First-principles data

DFT-r2SCAN gives Ti4AgAl3 intermetallic in I4/mmm, #139 a crystallographic density D_x of 4.880 g/cm³, an average nearest-neighbour interatomic distance of 2.777 angstrom, a lattice parameter a of 3.928 angstrom, a c-axis lattice parameter of 16.78 angstrom and a Ti-site bond length averaged over the 8 nearest neighbours of 2.793 angstrom.
DFT-HSE06 predicts that K4Cu4SeS3 in Imm2, #44 has a crystallographic density D_x of 3.575 g/cm³, an average nearest-neighbour interatomic distance of 2.651 angstrom, a lattice parameter a of 4.053 angstrom, a b of 19.11 angstrom, a c-axis lattice parameter of 7.027 angstrom and a mean separation ⟨d⟩ between selenium and its 3 closest neighbors of 2.408 angstrom.
DFT-r2SCAN predicts that NiAgGaAl intermetallic in F-43m, #216 has a crystallographic density D_x of 7.833 g/cm³, an average nearest-neighbour interatomic distance of 2.627 angstrom, a lattice parameter a of 6.066 angstrom and an Ag-site bond length averaged over the 8 nearest neighbours of 2.627 angstrom.
DFT-r2SCAN gives TiNbSiC in P-3m1 a crystallographic density D_x of 5.602 g/cm³, an average nearest-neighbour interatomic distance of 2.289 angstrom, a lattice parameter a of 3.114 angstrom, a c-axis lattice parameter of 12.77 angstrom and a Si-site bond length averaged over the 12 nearest neighbours of 2.898 angstrom.
DFT-r2SCAN predicts that the strontium calcium magnesium nitride Sr2CaMg6N6 in P-31m, #162 has a crystallographic density D_x of 3.535 g/cm³, an average nearest-neighbour interatomic distance of 2.245 angstrom, a lattice parameter a of 6.211 angstrom, a c-axis lattice parameter of 6.259 angstrom, a mean separation ⟨d⟩ between strontium and its 6 closest neighbors of 2.709 angstrom and a mean separation ⟨d⟩ between calcium and its 6 closest neighbors of 2.688 angstrom.
DFT-r2SCAN predicts that Na2SnGeCl6 in R3, #146 has a crystallographic density D_x of 2.471 g/cm³, an average nearest-neighbour interatomic distance of 2.531 angstrom, a lattice parameter a of 7.299 angstrom, a c-axis lattice parameter of 19.66 angstrom, a mean separation ⟨d⟩ between germanium and its 3 closest neighbors of 2.385 angstrom and a mean separation ⟨d⟩ between tin and its 3 closest neighbors of 2.568 angstrom.
DFT-r2SCAN gives the vanadium palladium nitride V2PdN in P63/mmc, #194 a crystallographic density D_x of 8.006 g/cm³, an average nearest-neighbour interatomic distance of 2.159 angstrom, a lattice parameter a of 2.880 angstrom, a c-axis lattice parameter of 12.84 angstrom and a V-site bond length averaged over the 3 nearest neighbours of 1.974 angstrom.
DFT-r2SCAN gives the hafnium aluminum nitride Hf2AlN in Immm, #71 a crystallographic density D_x of 10.52 g/cm³, an average nearest-neighbour interatomic distance of 2.087 angstrom, a lattice parameter a of 3.232 angstrom, a b of 3.888 angstrom, a c-axis lattice parameter of 10.00 angstrom and an Al-site bond length averaged over the 2 nearest neighbours of 1.944 angstrom.